Formula	Space group	Case	Theory	Remark	Result
RuTiZr2N4	P21/m	neutral point defect Ti_Zr (site 1 of 2), supercell of 32 atoms	HSEsol	-	DOS within ~0.4 eV of E_F 0.182 states/eV per atom
Bi2InPd6	P-62m	(10-10) surface, 19.5 Å thick layer	HSE06	-	work function 4.34 eV
2H-niobium disulphide	P63/mmc	point defect Au_Nb, on 1 of 8 sublattice sites	rev-vdW-DF2	-	DOS within ~0.4 eV of E_F 0.504 states/eV per atom
Pt3Rh4Fe2	C2/m	-	PBEsol	not the ground state	enthalpy of formation -0.07 eV/atom